Simulation summary

| compound | symmetry | functional | result |
|---|---|---|---|
| Bi2TeO6 | P2_12_12_1 | hybrid DFT (HSE06) | calculated smallest direct band-gap energy Eg,dir 3.77 eV; theoretical density 7.95 g/cm³ |
| YAgO2 (21-30) surface | P6_3/mmc | DFT (r2SCAN) | E_surf 1.01 J m-2 |